rhombohedral GaAl2B2N5 (R3m) by r²SCAN → reciprocal of the direction-averaged inverse hole effective mass 0.677 m0